Simulation summary

Compound	Symmetry	Case	Theory	Electron affinity [eV]
Hf1 O2	-	film, in (100) orientation,, around 9 angstroms thick, outermost hafnium swapped out for titanium	HSE	3.59
CaMg2Sb2	P-3m1	(10-11) surface, 14.2 Å film	GGA-PBE	3.90